Simulation summary

## stannite CuZn2InS4 [I-42m], (102)-oriented surface
r2SCAN+rVV10 results
surface energy: 0.71 J/m2

## tetragonal Cu3InTe4 [P-4m2], (001)-oriented surface
r2SCAN+rVV10 results
surface energy: 0.46 J/m2

## half-Heusler LiZnAs [F-43m], (211) surface
r2SCAN+rVV10 results
surface energy: 0.91 J/m2

## ScHf3Co8 [R3m], (0001) surface
r²SCAN results
surface energy: 2.39 J/m2

## Pd3Te [I-4], (310) surface
r2SCAN+rVV10 results
remark: perhaps lowered by a distortion
surface energy: 1.01 J/m2

## hexagonal SrAl12O19 [P6_3/mmc], (10-11)-oriented surface
r2SCAN+rVV10 results
remark: may be polar
surface energy: 2.57 J/m2

## monoclinic Sr2P2S6 [P2_1/c], (100)-oriented surface
r²SCAN results
surface energy: 0.26 J/m2

## ScNi2In2 [P-3m1], (0001) surface, no spin
r2SCAN+rVV10 results
surface energy: 1.39 J/m2

## ZrNb2Pd9 [I4/mmm], (116) surface
r²SCAN results
surface energy: 1.89 J/m2

## rhombohedral YO [R-3m], (10-14)-oriented surface
r²SCAN results
surface energy: 1.06 J/m2

## cubic Mn3Si [Pm-3n], (110)-oriented surface
r²SCAN results
surface energy: 1.64 J/m2

## trigonal Ti3Ni4Al2 [P-3m1], (10-10)-oriented surface, non-spin-polarized
r²SCAN results
surface energy: 2.23 J/m2

## orthorhombic YNi5B2 [Immm], (121)-oriented surface, non-spin-polarized
r²SCAN results
surface energy: 2.03 J/m2

## monoclinic WCl4 [C2/m], (31-2)-oriented surface
r2SCAN+rVV10 results
surface energy: 0.25 J/m2

## orthorhombic SrCuScS3 [Cmcm], (001)-oriented surface
r²SCAN results
surface energy: 0.68 J/m2

## Sc4Zn [I4/mmm], (001) surface
PBEsol results
surface energy: 1.26 J/m2

## rock-salt BaTe [Fm-3m], (100) surface
r²SCAN results
surface energy: 0.29 J/m2

## rhombohedral Pd20Te7 [R-3], (11-20)-oriented surface
r²SCAN results
surface energy: 0.78 J/m2

## CsCl-type TaW, (210)-oriented surface
r²SCAN results
surface energy: 3.45 J/m2

## Sb2Te3 [R-3m], (0001) surface
LDA results
surface energy: 0.16 J/m2

## rhombohedral Bi2AsSe [R-3m], (01-15)-oriented surface
r2SCAN+rVV10 results
remark: perhaps lowered by a distortion
surface energy: 0.34 J/m2

## rhombohedral Sn5SbTe4 [R-3m], (10-17)-oriented surface
r2SCAN+rVV10 results
surface energy: 0.42 J/m2

## monoclinic Ti2V2C3 [C2/m], (31-1)-oriented surface
r²SCAN results
surface energy: 2.13 J/m2

## orthorhombic CuMg2AlSe4 [Pmn2_1], (110)-oriented surface
r²SCAN results
surface energy: 0.39 J/m2

## tetragonal Sc4TaRu5 [P4/mmm], (001)-oriented surface
r²SCAN results
surface energy: 2.18 J/m2

## La2Rh [Pnma], (001) surface
r²SCAN results
surface energy: 0.68 J/m2

## orthorhombic ZrMoAl [Amm2], (100)-oriented surface
r²SCAN results
surface energy: 2.02 J/m2

## monoclinic Gd3SbO3 [C2/m], (31-2)-oriented surface
r²SCAN results
surface energy: 0.86 J/m2

## La3ZrPd12 [P4/mmm], (001) surface
r²SCAN results
surface energy: 1.38 J/m2

## monoclinic KNd(CO3)2 [Pc], (10-1)-oriented surface
r2SCAN+rVV10 results
surface energy: 0.59 J/m2

## Bi2OF4 [C2/c], (110) surface
r²SCAN results
surface energy: 0.32 J/m2

## orthorhombic Ag3Sb [Pmmn], (100)-oriented surface
r²SCAN results
surface energy: 0.55 J/m2